Simulation summary

When a neutral cadmium monovacancy (next to 4 Se) in orthorhombic Cd4SSe3 (space group Amm2) (32-atom simulation cell, with respect to the elemental phases) is calculated with r2SCAN, the defect formation energy is 3.82 eV. We ran PBEsol on a neutral arsenic monovacancy (5-fold site) in tetragonal Hf2GeAs3 (space group P-4m2) (24-atom simulation cell, with respect to the elemental phases) and found that its defect formation energy is 2.64 eV. When a neutral tellurium monovacancy in rhombohedral Sc2BiTe (space group R-3m) (28-atom simulation cell, with respect to the elemental phases) is calculated with HSE06 (remark: doubtful: it includes the strain energy of another functional's geometry), the defect formation energy is 3.86 eV. When a neutral Co vacancy in ScCo2C (space group P6222) (36-atom cell, from the pure elements) is calculated with PBEsol, the defect formation energy is 1.49 eV. When a neutral arsenic-on-aluminum antisite defect (site 1 of 3) in triclinic Ga4Al3AsSb6 (space group P1) (42-atom simulation cell, with respect to the elemental phases) is calculated with r2SCAN, the defect formation energy is 1.73 eV. When a neutral Sn vacancy in RbSnBi (space group P63mc) (24-atom cell, from the pure elements) is calculated with HSE06 (remark: doubtful: it includes the strain energy of another functional's geometry), the defect formation energy is 1.53 eV. We ran PET-OMat-S (machine-learned potential) on a neutral N interstitial in Pd3Ni3Ge2Si (space group P31m) (27-atom cell, from the pure elements) and found that its defect formation energy is 2.93 eV. When a neutral strontium monovacancy in orthorhombic SrCu3O4 (space group Cmmm) (32-atom simulation cell, with respect to the elemental phases) is calculated with BEEF-vdW (remark: doubtful: it includes the strain energy of another functional's geometry), the defect formation energy is 6.25 eV. We ran AM05 on a neutral tantalum monovacancy in tetragonal Ta2Pd9Ga (space group P4/mmm) (24-atom simulation cell, with respect to the elemental phases) (remark: doubtful: it includes the strain energy of another functional's geometry) and found that its defect formation energy is 2.28 eV. We ran PBEsol on a neutral silver-on-yttrium antisite defect in rhombohedral Ca3Y3AgS8 (space group R-3m) (30-atom simulation cell, with respect to the elemental phases) and found that its defect formation energy is 4.99 eV. We ran r2SCAN+SOC on a neutral nitrogen-on-carbon antisite defect (next to 6 Hf) in tetragonal Hf3TiC2N2 (space group P4/mmm) (32-atom simulation cell, with respect to the elemental phases) and found that its defect formation energy is -1.58 eV. We ran SevenNet-l3i5 (machine-learned potential) on a neutral antimony-on-arsenic antisite defect (site 2 of 3) in rhombohedral In8PAs3Sb4 (space group R3m) (48-atom simulation cell, with respect to the elemental phases) and found that its defect formation energy is 0.13 eV. We ran PET-OMat-S+D3(BJ) (machine-learned potential) on a neutral Sc vacancy in ScBiO3 (space group R-3) (30-atom cell, from the pure elements) and found that its defect formation energy is 10.26 eV. When a neutral silver monovacancy in tetragonal silver gallium ditelluride (AgGaTe2) (space group P-4m2) (32-atom simulation cell, with respect to the elemental phases) is calculated with HSE06 (remark: doubtful: it includes the strain energy of another functional's geometry), the defect formation energy is 0.89 eV. When a neutral antimony monovacancy in orthorhombic SrSbO2Cl (space group Cmcm) (30-atom simulation cell, with respect to the elemental phases) is calculated with PBEsol, the defect formation energy is 5.90 eV. When a neutral iridium-on-zinc antisite defect in rhombohedral Y2Ir3Zn (space group R-3m) (24-atom simulation cell, with respect to the elemental phases) is calculated with MACE-MPA-0 (machine-learned potential), the defect formation energy is -0.77 eV. When a neutral indium-on-copper antisite defect in trigonal Y3Cu2In3 (space group P31m) (24-atom simulation cell, with respect to the elemental phases) is calculated with MACE-MPA-0 (machine-learned potential), the defect formation energy is 0.20 eV. When a neutral germanium-on-silver antisite defect in tetragonal AgCuHgGeTe4 (space group I-4) (32-atom simulation cell, with respect to the elemental phases) is calculated with LDA (remark: doubtful: it includes the strain energy of another functional's geometry), the defect formation energy is 0.94 eV. When a neutral selenium monovacancy (site 3 of 4) in triclinic HgZnSe2 (space group P1) (32-atom simulation cell, with respect to the elemental phases) is calculated with LDA (remark: doubtful: it includes the strain energy of another functional's geometry), the defect formation energy is 2.16 eV. We ran LDA on a neutral silicon-on-germanium antisite defect (next to 1 Si and 3 Sn) in monoclinic Sn4SiGe3 (space group Pm) (32-atom simulation cell, with respect to the elemental phases) (remark: doubtful: it includes the strain energy of another functional's geometry) and found that its defect formation energy is 0.16 eV. We ran r2SCAN on a neutral vanadium-on-molybdenum antisite defect in trigonal Ta2VMoC2 (space group P3m1) (24-atom simulation cell, with respect to the elemental phases) and found that its defect formation energy is -0.46 eV. We ran r2SCAN+D3(BJ) on neutral hydrogen at an interstitial site in monoclinic TiSn2PtS8 (space group P2/m) (24-atom simulation cell, with respect to the elemental phases) and found that its defect formation energy is 0.16 eV. When a neutral selenium monovacancy in monoclinic AsSeCl (space group C2/m) (36-atom simulation cell, with respect to the elemental phases) is calculated with r2SCAN-L (remark: doubtful: it includes the strain energy of another functional's geometry), the defect formation energy is 0.93 eV. We ran r2SCAN-L on a neutral strontium monovacancy (9-fold site) in orthorhombic Sr5Au2Ga (space group Fmmm) (32-atom simulation cell, with respect to the elemental phases) (remark: doubtful: it includes the strain energy of another functional's geometry) and found that its defect formation energy is 1.28 eV. We ran r2SCAN+D3(BJ) on a neutral fluorine monovacancy (site 1 of 2) in tetragonal AgCu2BiF8 (space group I-4) (24-atom simulation cell, with respect to the elemental phases) and found that its defect formation energy is 2.93 eV. When a neutral aluminum-on-germanium antisite defect in trigonal CoAl6Ge2 (space group P31m) (27-atom simulation cell, with respect to the elemental phases) is calculated with r2SCAN (remark: doubtful), the defect formation energy is 0.22 eV. We ran WC on a neutral platinum-on-silicon antisite defect in tetragonal CaPt2GeSi (space group P4/nmm) (30-atom simulation cell, with respect to the elemental phases) (remark: doubtful: it includes the strain energy of another functional's geometry) and found that its defect formation energy is 1.93 eV. When a neutral zinc monovacancy (next to 3 Se and 1 Te) in orthorhombic Zn4Se3Te (space group Amm2) (32-atom simulation cell, with respect to the elemental phases) is calculated with PET-OMat-S (machine-learned potential), the defect formation energy is 2.52 eV. When neutral oxygen at an interstitial site in hexagonal NiCu15 (space group P-6m2) (48-atom simulation cell, Cu-rich chemical potentials) is calculated with PBEsol, the defect formation energy is 0.04 eV. We ran r2SCAN+rVV10 on a neutral silicon monovacancy in tetragonal TiRh2Si (space group I4/mmm) (32-atom simulation cell, with respect to the elemental phases) and found that its defect formation energy is 2.19 eV. When a neutral phosphorus-on-antimony antisite defect in tetragonal In4P2AsSb (space group P-4m2) (32-atom simulation cell, with respect to the elemental phases) is calculated with r2SCAN, the defect formation energy is -0.38 eV. We ran LDA on a neutral N interstitial in ZrPtNi4 (space group F-43m) (24-atom cell, from the pure elements) (remark: doubtful: it includes the strain energy of another functional's geometry) and found that its defect formation energy is 0.46 eV.